Q: What does G0W0 from r2SCAN give for LiBi2OsO6 (space group R3) (start: r²SCAN)?
A: The QP gap E_g from r2SCAN-based G0W0 is 1.78 eV, the smallest same-spin direct gap from G0W0 on top of r²SCAN is 1.97 eV, the CBM exchange splitting ΔE_ex (G₀W₀/r²SCAN) is 0.00 eV and the energy separation between the spin-up and spin-down valence band maxima in single-shot GW starting from r2SCAN is 0.00 eV.